Li2MgTa2Nb2O8 in P2/m, #10 by DD-r2SCANH with spin-orbit coupling → calculated band gap 2.49 eV
CuBSeS in I212121, #24 by r2SCAN → ρ 5.00 g cm⁻³, E_compound − E_competing phases 38 meV per atom, atomization energy per atom 4.19 eV per atom
TiTaO3N in P212121, #19, (100) surface by r2SCAN → surface energy per unit area 1.45 J/m^2
PbSbSeSF in C2/m, #12 by r2SCAN+rVV10 → calculated minimum direct energy gap 1.24 eV, calculated band gap in the presence of spin-orbit coupling 1.05 eV
TiNb3O6 in P6322 by r2SCAN+U → calculated Kane energy parameter of the lowest vertical band-to-band transition 0.94 eV, calculated offset of the absorption edge above Eg 0.06 eV, optical birefringence at 589 nm 0.931, 589 nm refractive index 3.73
Mg2ZnF6 in Pnnm, #58 by r2SCAN → G-modulus 48 GPa, Young's modulus (Y) 126 GPa
RuVO4 in P-421m by r2SCANh → calculated minimum direct energy gap 0.75 eV, ρ 5.92 g cm⁻³, E_compound − E_competing phases 24 meV per atom
MgMnO3 in R-3, temperature: 300, grain: 20 by Boltzmann equation in the hybrid HSE06 (remark: without scattering by spins) → mean phonon thermal conductivity at 300 K from Boltzmann transport with the HSE06 hybrid functional 20.85 W/m·K, HSE06-BTE phonon thermal conductivity at 300 K, minimised over all directions 16.63 W/m·K, κL,max/κL,min at 300 K (HSE06, BTE) 1.38, isotropically averaged κph for 20 nm grains at 300 K at the HSE06 level 7.1 W/m·K
Ba3GaBi3PF2 in Pma2, #28 by r2SCAN → reflectance difference between polarizations at 555 nm 13 points
Sc2PoS2 in Immm, #71 by r2SCAN+rVV10 → magnetization M 0.00 Bohr magnetons per atom
CsZnSF in Cmcm, #63 by HSE06 → average volume per atom 24.6 A^3/atom
HgCd3 in Pm-3m, #221 by r2SCAN, from the Fermi surface → directionally averaged Drude plasma energy 9.15 eV
Zn4As2Br3 in Pa-3 by HSE06 → calculated band gap 2.65 eV
MgHg4S5 in I-4m2, #119 by r2SCAN → optical permittivity ε_opt 8.32
Ba3LaAgMn2O9 in P321, #150 by r2SCAN → bulk modulus B 109 GPa
Cs9AuO in Cmmm, #65 by r2SCAN → ΔHf -0.34 eV per atom